Computed values

Compound & Case & Theory & Remark & Result \\
\hline
O vacancy with added NH near the interface of SiO2 on relaxed Si0.25Ge0.75(001) & distance from interface 1 into the amorphous SiO$_2$: 0.0 Å & HISS & one site in one model; the passivant doesn't stay bonded at the defect; its rebonding leaves an atom further out short of a bond; not checked against measurements & E$_B$ vs. free NH radical, positive if bound, constant charge -1 5.75 eV; E$_B$ vs. free NH radical, positive if bound, constant charge -2 6.43 eV \\
O vacancy with added NH near the interface of SiO2 on Si(001) (model 2) & distance from interface 1 into the amorphous SiO$_2$: 5.2 Å & HSE06 & one site in one model; not checked against measurements & E$_B$ vs. free NH radical, positive if bound, constant charge 0 6.77 eV; energy released on binding a free NH radical, E$_F$ at the VBM of Si 6.77 eV; E$_{bind}$ (gas-phase NH radical reference, >0 = bound), E$_F$ at midgap of Si 6.77 eV; binding energy (positive if bound) relative to a free NH radical, Fermi level at the CBM of Si 6.77 eV \\
O vacancy decorated with NH near the interface of amorphous HfO$_2$ on amorphous SiO$_2$ & distance from interface 1 into the amorphous HfO$_2$: 1.2 Å & HISS & one site in one model; not checked against measurements & E$_B$ vs. free NH radical, positive if bound, constant charge 0 7.04 eV; binding energy relative to an isolated NH radical (positive if bound) with the Fermi level at the conduction band minimum of amorphous HfO$_2$ 7.04 eV \\
regular As-As bond with added NH near the interface of Al2O3 on As-terminated GaAs(001) & 1.0 Å inside the GaAs from interface 1, where its top As-terminated (001) surface meets Al$_2$O$_3$ & HISS & one site in one model; a lower structure may be missing; the passivant doesn't stay bonded at the defect; includes a wider rearrangement of the stack; not checked against measurements & E$_B$ vs. free NH radical, positive if bound, constant charge -1 5.11 eV; E$_b$(NH) relative to the isolated NH radical, E$_b$ > 0 if bound, E$_F$ = E$_V$ of GaAs 3.41 eV; E$_b$ (>0 bound, free NH radical reference) at midgap E$_F$ of GaAs 4.63 eV; binding energy relative to the gas-phase NH radical (positive when bound), Fermi energy at the CBM of GaAs 6.25 eV \\
oxygen vacancy with added NH near the interface of amorphous HfO$_2$ on monolayer WSe$_2$ & distance from interface 1 into the amorphous HfO$_2$: 2.0 Å & HISS & one site in one model; the defect moves or rebonds away from this site; includes a wider rearrangement of the stack; a lower structure may be missing; not checked against measurements & binding energy (positive if bound) relative to a free NH radical (Fermi level at the VBM of monolayer WSe2) 3.44 eV; binding energy (positive if bound) relative to a free NH radical (Fermi level at mid-gap of monolayer WSe2) 5.25 eV; binding energy (positive if bound) relative to a free NH radical (Fermi level at the CBM of monolayer WSe2) 7.07 eV \\
O vacancy decorated with NH near the interface of amorphous La$_2$O$_3$ on amorphous SiO$_2$ & distance from interface 1 into the amorphous La$_2$O$_3$: 0.5 Å & HSE06 & one site in one model; not checked against measurements & E$_B$ vs. free NH radical, positive if bound, constant charge +1 4.79 eV; E$_B$ vs. free NH radical, positive if bound, constant charge 0 5.95 eV; binding energy E$_B$ w.r.t. an isolated NH radical (E$_F$ = (E$_C$ + E$_V$)/2 in a-La$_2$O$_3$, positive means bound) 5.95 eV \\